Computed values

gaseous Co(CH3)(CO)3 by r2SCAN-D4//ωB97X-D3(BJ) => E(triplet) − E(singlet) 42.8 kJ/mol
zircon-type HfSiO4, Ti-for-Hf substitution (Ti_Hf), charge -2, spin 1, about Cs symmetry, nucleus: O with 1 Si at 1.60 Å, 1 Hf at 2.05 Å and 1 Ti at 2.30 Å, 2.3 Å from the atom with the most spin, mean of 2 alike by r2SCAN on HSE06 geometries => ¹⁷O nuclear quadrupole coupling e²Qq/h -3.21 MHz, net spin within the atom's Voronoi cell 0.019 electrons
Pt(111) with adsorbed PtI by r2SCAN+rVV10//rev-vdW-DF2 (remark: the same calculation in rev-vdW-DF2 missed its lab check) => formation energy relative to Pt(s), HI(g) and H2(g) -1.03 eV
bare cubic zinc-blende ZnS(110), etch step (*Cl)(*SH)2ZnCl → the surface without it + ZnCl2(g) (ZnCl2 leaving; once the site has reacted with 2 HCl), simulation cell with a 1.22 nm² cross-section parallel to the surface by ωB97M-V//r2SCAN+rVV10 (remark: not checked against measurements) => reaction energy to the separated products 1.13 eV
hydroxylated monoclinic HfO2 (001) with a bridging OH density of 7.6 nm⁻², reaction O-H* + O-SiCl3* → (O)2SiCl2* + HCl (later ligand exchange; following O-H* + SiCl4 → O-SiCl3* + HCl; the grafted Si is bonded to two O and one OH of the surface), calculated in a cell of 1.06 square nanometers by transition-state theory on RPBE//r2SCAN+rVV10 (remark: r2SCAN+rVV10 missed its lab check on barriers; the forward barrier counts from a state in which a bond has already changed; the products lie above the transition state) => log₁₀(k / s⁻¹), barrier crossed from an intermediate, 100 °C 3.3, log₁₀(k / s⁻¹), barrier crossed from an intermediate, 200 °C 5.4, log₁₀(k / s⁻¹), barrier crossed from an intermediate, 300 °C 6.7, log₁₀(k / s⁻¹), barrier crossed from an intermediate, 400 °C 7.7
amorphous In2O3, reaction In-O + CH3OH → In-OCH3 + H-O of one molecule with one In-O bond, at one 2.16 Å bond picked as typical, with the attacked In bonded to 6 O, and the leaving O to 4 In at angles of 100°, 110° and 127° to the bond by r2SCAN+rVV10 (remark: this method missed its lab check on reaction energies; a learned potential made the glass; other bonds change too; the search is unsure in glasses with a metal; the molecule falls apart with no barrier; includes a lasting rearrangement of the glass) => change in Gibbs free energy on reaction at 1 bar per gaseous species and 25 °C 3.76 eV, change in Gibbs free energy on reaction at 1 bar per gaseous species and 400 °C 4.57 eV, change in Gibbs free energy on reaction at 1 bar per gaseous species and 900 °C 5.61 eV
4H-SiC, Cl-for-C substitution next to a P-for-Si substitution (Cl_C–P_Si), 4H polytype, charge +1, Cs symmetry, local vibrational mode: the highest of 3, mostly of atoms other than the defect's P, in a phonon gap by r2SCAN (remark: its lab check passed, but had no case like this) => harmonic wavenumber ν̃ 677 cm^-1, harmonic frequency with ¹³C replacing one ¹²C atom 1.81 Å from the defect's P 659 cm^-1
amorphous gallium zinc oxide with an atomic Ga:Zn ratio of 5:1, O atom (bonded to 3 Ga; to 2 Ga without the defect; 2.58 Å from the defect) at an O vacancy holding two H (charge 0; as two H on metals; the missing O was bonded to 3 Ga; nearest metals Ga at 1.7 Å, Ga at 1.9 Å, Ga at 2.0 Å, Ga at 3.2 Å and Zn at 3.2 Å) by HSE06 on r2SCAN geometries (remark: such values missed their lab check; a learned potential made the glass; includes a lasting rearrangement of the glass) => nuclear quadrupole coupling constant C_Q of ¹⁷O 5.07 MHz
a Si dangling bond (backed by three O) with added S near the interface of SiO2 on Si0.75Ge0.25(110) strained to Si, 4.3 Å into the amorphous SiO2 from interface 2 by r2SCAN (remark: one site in one model; a lower electronic state wasn't relaxed; the site was built around H, so may be tight; a lower structure may be missing; not checked against measurements) => energy released on binding a free S atom, with the defect in charge state -1 both before and after 4.95 eV
gaseous C6F14, name: perfluorohexane by G0W0@ωB97X-D3(BJ)//ωB97X-D3(BJ) => negative of the energy of occupied level 1 relative to vacuum, counted from the highest, degenerate levels grouped 13.0 eV, negative of the energy of occupied level 2 relative to vacuum, counted from the highest, degenerate levels grouped 14.3 eV, negative of the energy of occupied level 3 relative to vacuum, counted from the highest, degenerate levels grouped 15.2 eV, negative of the energy of occupied level 4 relative to vacuum, counted from the highest, degenerate levels grouped 15.8 eV, negative of the energy of occupied level 5 relative to vacuum, counted from the highest, degenerate levels grouped 16.2 eV, negative of the energy of occupied level 6 relative to vacuum, counted from the highest, degenerate levels grouped 16.6 eV
gaseous ZnEt(NEtMe), name: ethyl(ethylmethylamido)zinc by G0W0@ωB97X-D3(BJ)//ωB97X-D3(BJ) (remark: not checked against measurements) => negative of the energy of occupied level 14 relative to vacuum, counted from the highest, degenerate levels grouped 15.6 eV, negative of the energy of occupied level 15 relative to vacuum, counted from the highest, degenerate levels grouped 16.5 eV, negative of the energy of occupied level 16 relative to vacuum, counted from the highest, degenerate levels grouped 16.5 eV, negative of the energy of occupied level 17 relative to vacuum, counted from the highest, degenerate levels grouped 19.3 eV, negative of the energy of occupied level 18 relative to vacuum, counted from the highest, degenerate levels grouped 19.9 eV, negative of the energy of occupied level 19 relative to vacuum, counted from the highest, degenerate levels grouped 21.2 eV
Al(CH3CH(CH2)CH3)2(CH2CHCH2) adsorbate on the Al-terminated Ni2Al3(10-11) surface by rev-vdW-DF2 (remark: some starts fell apart, so it may be short-lived) => shortest aluminum-aluminum bond from adsorbate to surface 2.74 angstrom, shortest adsorbate-to-substrate C–Al bond distance 2.04 angstrom, largest Al-C bond length inside the adsorbate 2.31 angstrom, d_max(C-C) within the adsorbate 1.55 angstrom
hydrogenated amorphous silicon carbide (SiC:H) with 42% H (modelled as Si40C44H60), reaction Si-CH3 + H2S → Si-SH + CH4 of one molecule with one Si-CH3 bond, at one 1.89 Å bond picked for a low product, with the attacked Si bonded to 4 C, and the leaving C to 3 H and 1 Si at angles of 104°, 109° and 122° to the bond by r2SCAN+rVV10 (remark: this method missed its lab check on reaction energies; the glass is a bond-switching model) => reaction Gibbs energy including by-product desorption to the gas phase at 25 °C and 1 bar of each gas -0.84 eV, reaction Gibbs energy including by-product desorption to the gas phase at 400 °C and 1 bar of each gas -0.79 eV, reaction Gibbs energy including by-product desorption to the gas phase at 900 °C and 1 bar of each gas -0.70 eV
*CH3CH(CH3)OH → *CH3CH(CH2)OH + *H on CH2CHCH2*-precovered Mo(110), 2.7 CH2CHCH2* nm⁻², 1.12 nm² of surface per periodic cell by rev-vdW-DF2 (remark: this method missed its lab check on clean surfaces' barriers; any barrier to entering the layer is left out) => saddle-point energy with respect to the gaseous reactant 0.30 eV
single N atom inserted into amorphous TaC, in one cell, at the highest saddle of the easiest endless path, with nearby atoms C 1.46, Ta 1.93, Ta 1.96, Ta 2.46 Å away by r2SCAN (remark: a learned potential made the glass) => imaginary frequency of N with host atoms frozen, lowest of three modes 40 cm^-1, N vibrational frequency (host atoms fixed, middle of three modes) 564 cm^-1, vibration frequency of the stiffest of the three nitrogen modes in a static host 944 cm^-1
MgO, Re-for-Mg substitution (Re_Mg), -1 charge state, 1 × 10²⁰ defects per cm³, excluding phonon scattering by free carriers by PBEsol (partly with r2SCAN force constants) + T-matrix and Boltzmann transport (remark: the same calculation in r2SCAN missed its lab check on dopants that give free carriers; the defect's scattering is probably a little low) => κL (300 K, boundary MFP 20 nm) 15.2 W/(m·K), κL (300 K, boundary MFP 100 nm) 21.4 W/(m·K), κL (300 K, boundary MFP 1000 nm) 26.5 W/(m·K)